Calculated properties

crystal  system  theory  remark  result
non-crystalline Al<sub>0.29</sub>Ta<sub>0.27</sub>Hf<sub>0.25</sub>Si<sub>0.19</sub>O<sub>1.99</sub>  -  r²SCAN+rVV10  a learned potential made the glass  harmonic heat capacity (500 K) 0.458 J/(g K); harmonic heat capacity (600 K) 0.479 J/(g K)
amorphous Si23Ag20S57  -  r²SCAN+rVV10  a learned potential made the glass  electronic dielectric constant 5.59; static dielectric constant 9.89
glassy (In2O3)0.219(ZnO)0.438(Ga2O3)0.203(Al2O3)0.141  -  r²SCAN+rVV10  a learned potential made the glass; this method failed its lab check; its conductivities tend to be low  Allen-Feldman thermal conductivity (600 K) 0.892 W/(m K)
non-crystalline La<sub>0.46</sub>Si<sub>0.3</sub>Al<sub>0.24</sub>O<sub>1.65</sub>  -  HSE06  a learned potential made the glass  computed gap with tail states 5.561 eV
amorphous In72Zn17Al11 oxide  -  r2SCAN  a learned potential made the glass  static dielectric constant 14.825
non-crystalline Ge<sub>8</sub>Sb<sub>39</sub>Te<sub>53</sub>  -  r²SCAN+rVV10  a learned potential made the glass; this method failed its lab check; its conductivities tend to be low  Allen-Feldman thermal conductivity (100 K) 0.150 W/(m K); Allen-Feldman thermal conductivity (150 K) 0.156 W/(m K); Allen-Feldman thermal conductivity (200 K) 0.158 W/(m K); Allen-Feldman thermal conductivity (250 K) 0.159 W/(m K); Allen-Feldman thermal conductivity (400 K) 0.161 W/(m K); Allen-Feldman thermal conductivity (500 K) 0.161 W/(m K)
amorphous Si83Mg17 oxynitride with 67% N  -  r²SCAN with HSE06's shift  a learned potential made the glass  computed Tauc gap 4.650 eV; refractive index at 633 nm 1.886
amorphous Si76La18Y6 oxide  -  a learned potential  -  density 3.152 g/cm³; number density 66.888 atoms/nm³; mean coordination of the cations 4.615
non-crystalline O<sub>0.6667</sub>Hf<sub>0.3333</sub>  O-site vacancy, avg. over sites  HSE06  this method missed its lab check; a learned potential made the glass; only 6 of 12 sites gave a value  vertical level above valence band (charge -1 to -2) 5.66 eV; vertical level below conduction band (charge -1 to -2) -0.02 eV
a-W<sub>0.75</sub>Zr<sub>0.25</sub>  -  r2SCAN  a learned potential made the glass; some cells are partly ordered; this method failed its lab check  total thermal conductivity at 300 K 5.63 W/(m K); electronic thermal conductivity at 300 K 5.07 W/(m K); vibrational thermal conductivity at 300 K 0.55 W/(m K)
non-crystalline As<sub>17</sub>Sb<sub>24</sub>Se<sub>51</sub>Te<sub>8</sub>  -  r²SCAN with HSE06's shift  a learned potential made the glass; this method failed a lab check: Tauc gap, between like materials  computed Tauc gap 1.248 eV
amorphous Ni40Pd40P20  -  r2SCAN  a learned potential made the glass  Kubo-Greenwood resistivity at 300 K 125 μΩ cm
amorphous Si71K29 oxide  -  r²SCAN+rVV10  a learned potential made the glass  density 2.24 g/cm³
amorphous Si56Al32Zr12 oxide  -  r²SCAN+rVV10  a learned potential made the glass  harmonic heat capacity (100 K) 0.243 J/(g K); harmonic heat capacity (150 K) 0.386 J/(g K); harmonic heat capacity (200 K) 0.507 J/(g K); harmonic heat capacity (250 K) 0.606 J/(g K); harmonic heat capacity (300 K) 0.687 J/(g K); harmonic heat capacity (400 K) 0.807 J/(g K)
non-crystalline Ge<sub>15</sub>Sb<sub>11</sub>Se<sub>28</sub>Te<sub>46</sub>  -  r²SCAN with HSE06's shift  a learned potential made the glass; this method failed a lab check: Tauc gap, between like materials  computed Tauc gap 0.859 eV
non-crystalline Hf<sub>0.6</sub>Y<sub>0.34</sub>Nb<sub>0.06</sub>O<sub>1.86</sub>  -  r²SCAN+rVV10  a learned potential made the glass  harmonic heat capacity (500 K) 0.372 J/(g K); harmonic heat capacity (600 K) 0.383 J/(g K)
non-crystalline Hf<sub>0.34</sub>Al<sub>0.31</sub>Si<sub>0.29</sub>La<sub>0.06</sub>O<sub>x</sub>N<sub>y</sub> (N/(N+O) = 0.13)  -  r²SCAN+rVV10  a learned potential made the glass; this method failed its lab check; its conductivities tend to be low  Allen-Feldman thermal conductivity (600 K) 0.914 W/(m K)
non-crystalline Si<sub>0.59</sub>Al<sub>0.33</sub>Li<sub>0.08</sub>O<sub>1.715</sub>  -  r2SCAN  a learned potential made the glass  static dielectric constant 5.142
non-crystalline Ta<sub>0.52</sub>Nb<sub>0.41</sub>Ge<sub>0.07</sub>O<sub>2.465</sub>  -  r²SCAN+rVV10  a learned potential made the glass  mean Born charge (Ge) 4.09 e; mean Born charge (Nb) 6.09 e; mean Born charge (O) -2.47 e; mean Born charge (Ta) 6.37 e
non-crystalline B<sub>0.53</sub>Si<sub>0.47</sub>O<sub>x</sub>N<sub>y</sub> (N/(N+O) = 0.32)  -  r²SCAN+rVV10  a learned potential made the glass; the cells have voids  longitudinal speed of sound 6.28 km/s; transverse speed of sound 3.60 km/s
non-crystalline Ge<sub>6</sub>Se<sub>35</sub>Te<sub>59</sub>  -  r²SCAN+rVV10  a learned potential made the glass  density 5.24 g/cm³
amorphous Ge17Si14Sb5Te64  -  r2SCAN  a learned potential made the glass  static dielectric constant 18.997
amorphous Bi63Pb24Zn13 oxide  -  r²SCAN+rVV10  a learned potential made the glass; the cells have voids  mean Born charge (Bi) 3.68 e; mean Born charge (O) -2.48 e; mean Born charge (Pb) 2.80 e; mean Born charge (Zn) 2.14 e
non-crystalline Ge<sub>27</sub>In<sub>15</sub>Te<sub>58</sub>  -  r²SCAN+rVV10  a learned potential made the glass; its conductivities tend to be high  Cahill-Pohl minimum thermal conductivity at 300 K 0.27 W/(m K); Cahill-Pohl minimum thermal conductivity at high temperature 0.28 W/(m K); longitudinal speed of sound 2.47 km/s; transverse speed of sound 1.33 km/s